Calculated properties

Within HSE, CdZnSe2 (R3m) (+2% biaxial strain in the (0001) plane) is found to have a volume per atom of 26.7 Å³ per atom.

Within MACE-MPA-0 (machine-learned potential), LaCoSi (I41md) is found to have a lowest zone-center optical phonon frequency (negative if imaginary) of 45.27 cm⁻¹.

orthorhombic HfWSi (No. 62) was studied in SG4, where its ΔHf equals -0.72 eV/atom.

tetragonal HfRuIrSi2 (No. 119) was studied in r²SCAN, where its volume per atom equals 15.3 Å³ per atom.